Computed values

| crystal | system | theory | remark | thermochemical threshold energy at 0 K [eV] |
|---|---|---|---|---|
| process RuI2(CO)2(g) + e⁻ → RuI(CO)2(g) + I⁺(g) + 2e⁻ | - | ωB97M-V//ωB97X-D3(BJ) | not checked against measurements; includes a large, rough spin-orbit shift | 12.23 |
| gas-phase ion-pair dissociation e⁻ + SiHClBr2 → SiClBr2⁺ + H⁻ + e⁻ | - | B2GP-PLYP-D3(BJ)//ωB97X-D3(BJ) | not checked against measurements | 10.82 |
| ZrCl(OH)⁻ formation through loss of neutral OH in DEA to gaseous ZrCl(OH)2 | - | r2SCAN-D4//ωB97X-D3(BJ) | not checked against measurements | 4.73 |
| electron-impact dissociative attachment of ZnCl2(AsH3) gas forming ZnCl(AsH3) and Cl⁻ | - | B2GP-PLYP-D3(BJ)//ωB97X-D3(BJ) | not checked against measurements | 0.95 |
| gas-phase DEA reaction Ti(GeH3)Cl3 + e⁻ → Ti(GeH3)Cl2⁻ + Cl | - | B2GP-PLYP-D3(BJ)//ωB97X-D3(BJ) | not checked against measurements | 2.20 |
| NH2⁺ + CuF + 2e⁻ fragmentation channel of gas-phase CuF(NH2) under electron impact | - | PBE0-D3(BJ)//ωB97X-D3(BJ) | not checked against measurements; the double hybrid and the other functionals disagree | 13.83 |
| gas-phase dissociative electron attachment e⁻ + RuCp(allyl)(CO) → Ru(allyl)(CO)⁻ + Cp | - | B2GP-PLYP-D3(BJ)//ωB97X-D3(BJ) | not checked against measurements; a ground state's spin is unsure | 3.26 |
| process CaBr2(g) + e⁻ → CaBr(g) + Br⁺(g) + 2e⁻ | - | B2GP-PLYP-D3(BJ)//ωB97X-D3(BJ) | not checked against measurements | 15.91 |
| electron-impact dissociative attachment of LaFCl2 gas forming LaFCl and Cl⁻ | - | CCSD(T)//ωB97X-D3(BJ) | not checked against measurements | 1.76 |
| gas-phase ion-pair formation e⁻ + Mo(MeCp)(CO)2(NO) → Mo(CO)2(NO)⁺ + MeCp⁻ + e⁻ | - | ωB97M-V//ωB97X-D3(BJ) | not checked against measurements | 10.05 |
| gas-phase dissociative electron attachment e⁻ + InCl(NMe3) → In(NMe3) + Cl⁻ | - | ωB97M-V//ωB97X-D3(BJ) | not checked against measurements | 1.05 |
| the gas-phase dissociative ionization e⁻ + Zr(OMe)4(OH2) → Zr(OMe)3(OH2) + OCH3⁺ (rearranged) + 2 e⁻ | - | r2SCAN-D4//ωB97X-D3(BJ) | not checked against measurements | 12.07 |
| gas-phase electron–S2Cl2 collision process yielding the SSCl⁺ fragment ion, a neutral Cl atom and 2 free electrons | parent molecule: disulfur dichloride | B2GP-PLYP-D3(BJ)//ωB97X-D3(BJ) | not checked against measurements | 11.12 |
| gas-phase dissociative electron attachment e⁻ + Mo(O)MeCl → Mo(O)Me + Cl⁻ | - | r2SCAN-D4//ωB97X-D3(BJ) | not checked against measurements | 1.12 |
| the gas-phase dissociative ionization e⁻ + TiF2(NH2) → TiF2 + NH2⁺ + 2 e⁻ | - | B2GP-PLYP-D3(BJ)//ωB97X-D3(BJ) | not checked against measurements | 15.16 |
| the gas-phase dissociative electron attachment e⁻ + SiHCl2Br → SiCl2Br + H⁻ | - | B2GP-PLYP-D3(BJ)//ωB97X-D3(BJ) | not checked against measurements | 3.23 |